Calculated properties

## trigonal Sn₃GeSi₈ (No. 156), neutral Sn_Si (site 8 of 8), calculated in a cell of 48 atoms
HISS results
calculated largest energy gap near the Fermi level: 0.591 eV
calculated occupied-unoccupied gap: 0.591 eV

## tetragonal Ba₂AuSb (No. 123), Ca_Ba, 1 out of 16
PET-OMAD-S (machine-learned potential) results
energy of substitution: 0.09 eV

## orthorhombic MoCS(010) surface (No. 36), d_slab = 20.2 Å
r2SCAN-L results
workfunction: 4.76 eV

## orthorhombic VNi (No. 62), Nb_V (10-fold site), 1 out of 16
HSE06 results
energy of substitution: 0.00 eV